| formula | symmetry | functional | shear sound speed (polycrystalline) [km/s] | Debye temperature from elastic constants [K] |
|---|---|---|---|---|
| tetragonal Al4P2AsSb | #82 | r2SCAN | 3.677 | 427.3 |
| triclinic Ag2AlBTeSe3 | #1 | PET-OMAD-S (machine-learned potential) | 1.889 | 223.8 |
| YNiB2 | Amm2 | PBEsol | 3.456 | 485.3 |
| orthorhombic Ta3Ir6CuAu2 | #71 | MACE-MPA-0 (machine-learned potential) | 2.407 | 322.9 |
| CsMgAgTe2 | Cmme | optPBE-vdW | 1.242 | 123.9 |
| monoclinic KLiMg3O4 | #8 | HISS | 4.228 | 607.9 |
| Sc2FeCuCo4C2 | I4/mmm | PBEsol | 3.695 | 555.1 |
| monoclinic NaCd2InSeS3 | #8 | PET-MAD-S 1.6 (machine-learned potential) | 1.671 | 187.9 |
| tetragonal K4Li4SeS3 | #107 | PET-OMAD-S (machine-learned potential) | 2.745 | 325.1 |
| monoclinic Y6C3Se2S | #12 | SevenNet-l3i5 (machine-learned potential) | 3.382 | 412.6 |
| orthorhombic IrPtAl2 | #67 | HSE06 | 2.632 | 362.7 |
| monoclinic In2PSb | #12 | HSE06 | 1.894 | 218.9 |